| Crystal | Space group | Case | Method | Remark | Result |
|---|---|---|---|---|---|
| CaCdMg4Cu4 | P-1, No. 2 | - | PET-OMat-S (machine-learned potential) | - | formation enthalpy -0.06 eV/atom |
| AgBC4N4 | P-43m, No. 215 | at 1.5 gigapascals | DFT (r2SCAN) | - | electron effective mass 2.61 m_0 |
| V7Mo2 | C2/m, No. 12 | +0.75% isotropic strain within the (100) plane | DFT (r2SCAN) | - | lattice parameter a 9.459 Å; lattice parameter b 3.051 Å; lattice parameter c 9.140 Å; mass per unit volume 7.275 g/cm³; ⟨d_NN⟩ 2.596 Å; shortest Mo–neighbor distance in the first coordination shell 2.582 Å |
| LaBiIn2O6 | Pmn21, No. 31 | +1% biaxial (010) strain at constant perpendicular cell length | DFT (PBEsol) | - | ⟨d_NN⟩ 2.200 Å; shortest O–neighbor distance in the first coordination shell 2.161 Å; first-shell O bond distance (max.) 2.568 Å |
| Hf2VPt | P4/mmm, No. 123 | - | hybrid DFT (HSE06) | doubtful: differences from other cells or methods may come from unequal k-meshes, smearings or other settings | C11 158.9 GPa; C12 218.9 GPa; C13 122.2 GPa; C33 239.2 GPa; C44 69.31 GPa |
| Sn5STe4 | R-3m, No. 166 | -1% isotropic strain within the (10-10) plane | SevenNet-0 (machine-learned potential) | - | E(ε) − E(0) 0.903 meV atom⁻¹; direction-averaged in-plane stress σ_ip (positive for tension) -0.477 GPa |
| CaTiIrAl | P4/nmm, No. 129 | -0.5% isotropic strain within the (110) plane | DFT (r2SCAN) | - | E(ε) − E(0) 0.637 meV atom⁻¹; direction-averaged in-plane stress σ_ip (positive for tension) -0.998 GPa |
| PbH3Cl | Cmc21, No. 36 | - | PET-OMat-S+D3(BJ) (machine-learned potential) | without LO-TO splitting | top zone-centre optical mode 1814 cm⁻¹ |
| ScAuAl | P-62c, No. 190 | -1.6% isotropic strain within the (10-10) plane | SG4 | - | cell volume per atom 17.8 A^3/atom |
| AgAlSTe | C2, No. 5 | C2 ordering | mBJ | - | theoretical VBM–CBM gap 1.95 eV |
| Mg2GdPd | I4/mmm, No. 139 | - | MACE-MPA-0 (machine-learned potential) | doubtful | θ_D from elastic constants 185.4 K |
| ZrSnSSe3 | - | atomically thin sheet, +1% in-plane uniaxial strain perpendicular to the shortest lattice vector | hybrid DFT (HSE06) | - | ionization potential (IP) 6.48 eV |
| NbCo | P2/m, No. 10 | - | DFT (PBEsol) | - | cell volume per atom 13.6 A^3/atom |
| Sc4PtPd2Zn | R-3m | - | DFT (PBEsol) | - | cell volume per atom 17.5 A^3/atom |
| CsSrCO3F | P-6m2, No. 187 | -3% biaxial (11-20) strain at constant perpendicular cell length | hybrid DFT (HSE06) | doubtful | directionally averaged hole effective mass (harmonic mean) 2.039 m_0 |
| Ba3Ag3AuIn2 | Cm | -1% biaxial strain in the (100) plane | DFT (PBEsol) | - | cell volume per atom 28.4 A^3/atom |
| Ca3ZnO | Pm-3m, No. 221 | - | r²SCAN-L | - | formation enthalpy -1.30 eV/atom |
| CaRhPdGe2 | I-4m2 | - | DFT (r2SCAN) | - | cell volume per atom 18.2 A^3/atom |
| Ga2PtNiN | P4/mmm, No. 123 | at 10 gigapascals | DFT (PBEsol) | - | cell volume per atom 11.9 A^3/atom |
| Ba4N2BrI | R-3m, No. 166 | - | r²SCAN-L | - | directionally averaged hole effective mass (harmonic mean) 1.830 m_0 |
| In2B2P3As | P3m1, No. 156 | - | hybrid DFT (HSE06) | - | theoretical VBM–CBM gap 0.00 eV |
| YRhC | P42/mmc, No. 131 | - | PET-OMat-S (machine-learned potential) | - | cell volume per atom 16.6 A^3/atom |
| C22H12Se4 | P-1 | on the lattice of C22H12S4 | vdW-DF2 | - | theoretical E_g^dir 1.522 eV |
| Zn2Hg3S2Te3 | Cm, No. 8 | - | B3PW91 | - | theoretical E_g^dir 0.565 eV |
| Cd4SiGe3N8 | P-4, No. 81 | - | PET-OMAD-S (machine-learned potential) | - | formation enthalpy -0.24 eV/atom |
| Rh5Al3 | Cmmm, No. 65 | +2% biaxial (010) strain at constant perpendicular cell length | DFT (PBEsol) | - | N(E) within ~0.2 eV of E_F 0.694 states/eV per atom; E(ε) − E(0) 15.98 meV atom⁻¹; direction-averaged in-plane stress σ_ip (positive for tension) 8.997 GPa |
| Y2TiNiSi2 | P-4m2, No. 115 | - | PET-OMat-S (machine-learned potential) | - | cell volume per atom 19.0 A^3/atom |
| LuSbO3 | R3m | - | DFT (PBEsol) | - | K_0 76 GPa |
| Ti4CoZn3 | P4/mmm, No. 123 | - | HSE12 | - | cell volume per atom 14.6 A^3/atom |
| C4H4Cl2HgN2O | P21/c | at 1.5 GPa | DSH+SOC | - | theoretical E_g^dir 5.771 eV |
| NbNi7 | Fm-3m, No. 225 | - | OFR2 | doubtful: it includes the strain energy of another functional's geometry | formation enthalpy -0.08 eV/atom |
| CrRuBr6 | C2/m, No. 12 | - | r²SCAN+rVV10 | - | avg. NN distance at the Cr site (4 neighbors) 2.504 Å |